DFT results

At the DFT-r2SCAN level, an N dangling bond (backed by three Al) with S in place of the N near the interface of Al2O3 on Al0.25Ga0.75N(0001) (1.3 Å into the Al0.25Ga0.75N from its (000-1) nitrogen-face interface with Al2O3 (interface 2)) (remark: one site in one model; shallow levels aren't counted) shows a stable charge across the gap of Al0.25Ga0.75N of 0.00 e.
At the HISS level, an N dangling bond (backed by two Ga and one Al) with added H near the interface of SiO2 on the polar faces of Al0.25Ga0.75N (1.1 Å into the Al0.25Ga0.75N from interface 2, the N face, (000-1), of Al0.25Ga0.75N against SiO2) (remark: one site in one model; shallow levels aren't counted; a lower structure may be missing) shows a stable charge across the gap of Al0.25Ga0.75N of 0.00 e.